According to harmonic transition-state theory on RPBE//rev-vdW-DF2, Mo(CH$_2$CHCHCH$_2$)(ads) → Mo(CH$_2$CHCCH$_2$)(ads) + H(ads) on the Mo(110) surface has a log₁₀ of the forward rate constant k$_f$ (s⁻¹) at 200 °C of 5.5, a log₁₀ of the forward rate constant k$_f$ (s⁻¹) at 300 °C of 7.0 and a log₁₀ of the forward rate constant k$_f$ (s⁻¹) at 400 °C of 8.0.

At the harmonic transition-state theory on optB88-vdW//rev-vdW-DF2 level, CH$_2$C(O)CHC(CH$_2$)O* → CH$_2$C(O)CHC(CH)O* + H* on Ru(0001) already carrying 3.9 × 10¹⁴ CO/cm² (surface cell area 1.02 nm²) (remark: the same calculation in rev-vdW-DF2 missed its lab check on clean surfaces' barriers) shows a log₁₀ of the forward rate constant k$_f$ (s⁻¹) at 200 °C of 3.2, a log₁₀ of the forward rate constant k$_f$ (s⁻¹) at 300 °C of 5.0, a log₁₀ of the forward rate constant k$_f$ (s⁻¹) at 400 °C of 6.3 and a log10 k$_b$ (s⁻¹ per site, unit coverages) at 300 °C of 7.4.